Computed values

formula	space group	system	method	remark	result
La12HfNi23Rh36	P-6m2	-	r2SCAN	-	volume 16.1 Å³/atom
CuNb₂S₄	P3m1	-	r²SCAN+rVV10	-	volume 17.8 Å³/atom
Na₄ZrSe₄	P4₂/nmc	-	HSE06	-	calculated minimum direct band gap 3.17 eV
cesium magnesium triiodide	P6₃/mmc	-	r²SCAN+rVV10	-	shear modulus G 5 GPa; tensile modulus 13 GPa
PbCd₂Cl₆	P-31m	-	r²SCAN+rVV10	-	volume 26.9 Å³/atom
TlSr₈Cu₁₅O₁₆	C2/m	-	HSE06	-	calculated electronic band gap E_g with SOC included 2.21 eV; D_calc 5.60 g/cm3; energy above the convex hull of competing phases 37 meV atom⁻¹
Ba₄HfO₆	R-3c	-	r²SCANh	-	calculated minimum direct band gap 4.28 eV; D_calc 6.82 g/cm3; energy above the convex hull of competing phases 59 meV atom⁻¹
Zr3N2	Immm	-	r²SCAN+rVV10	-	net magnetization 0.00 μ_B/atom
AuTaS2	P-6m2	-	r2SCAN	-	net magnetization 0.00 μ_B/atom
Gd₃Y₁₃O₂₄	P1	tellurium interstitial (Teᵢ)	r2SCAN	with the framework broken	binding energy (BE) of one additional Te atom -5.32 eV
MgBeSn2As4	I-4	interstitial F	the study of a defect (r²SCAN+rVV10, against HSE06's band edges)	-	E_form (mid-gap Fermi level, growth conditions favoring the defect) 2.02 eV; interstitial formation energy at mid-gap (elemental reference) -3.09 eV
Ba₃BiO	Pm-3m	-	r2SCAN	-	volume 32.3 Å³/atom
NaBi₃O₄I₂	Amm2	(113) surface	r2SCAN	-	E_surf 0.43 J/m2
CaMgGe	Pnma	(101) surface	r2SCAN	on (101), with the saddle 0.16 eV below the gas	r²SCAN barrier height E_b for dissociative chemisorption of gaseous NH₃ 0.00 eV
SrBiFeTiO6	R3	-	r2SCAN	-	D_calc 6.66 g/cm3; energy above the convex hull of competing phases 28 meV atom⁻¹; E_coh 5.49 eV per atom
PbZn₁₅Ge₁₆O₄₈	R3	-	r²SCANh	-	calculated electronic band gap E_g with SOC included 2.42 eV; D_calc 6.48 g/cm3; energy above the convex hull of competing phases 48 meV atom⁻¹